Formula & System & Method & Remark & Elastic constant C$_{44}$ [GPa] & Elastic constant C$_{55}$ [GPa] & Elastic constant C$_{66}$ [GPa] \\
\hline
polar orthorhombic (Pca21) HfO2 with Be on 3.12% of the cation sites and compensating vacancies on 1.56% of the O sites & (001) film at -2% biaxial strain, one quasi-random Hf31BeO63 cell, single domain, axis 1 the long one and 3 along the polarization as counted from fluorite & r2SCAN+rVV10 & not checked against measurements & 96 & 101 & 145 \\
polar orthorhombic (Pca21) HfO2 with Ca on 3.12% of the cation sites and compensating vacancies on 1.56% of the O sites & (001) film at -1% biaxial strain, one quasi-random Hf31CaO63 cell, single domain, axis 1 the long one and 3 along the polarization as counted from fluorite & r²SCAN & not checked against measurements & 94 & 92 & 133 \\
Pca2₁ ZrO$_{2}$ with 6.25% Ca on cation sites, compensated by vacancies on 3.12% of O sites & zero stress, single Zr$_{30}$Ca$_{2}$O$_{62}$ SQS, single domain, axis 1 ∥ long axis, axis 3 ∥ P (fluorite reference) & HSE06 & not checked against measurements; the polar phase is strongly distorted & 72 & 57 & 81 \\
Sn-doped polar orthorhombic Hf$_{0.5}$Zr$_{0.5}$O$_{2}$ (Pca2₁) with Sn on 6.25% of cation sites & (001) film, -2% biaxial strain, Hf$_{15}$Zr$_{15}$Sn$_{2}$O$_{64}$ SQS cell, single domain, axis 1 = long axis, axis 3 ∥ P (fluorite reference) & LDA & not checked against measurements & 95 & 104 & 152 \\